First-principles data

Calculations on an O atom (bonded to 3 In and 1 Zn; 3.81 Å from the defect) at an O vacancy (charge +2; the missing O was bonded to 1 In, 1 Ga and 1 Zn; nearest metals In at 2.3 Å, Zn at 2.4 Å, Ga at 2.8 Å, In at 3.1 Å and Ga at 3.4 Å) in amorphous InGaZnO4 of low density (5.24 g/cm³) with HSE06 on r2SCAN geometries (remark: such values missed their lab check; a learned potential made the glass) yield a quadrupole coupling C_Q of ¹⁷O of 3.72 MHz.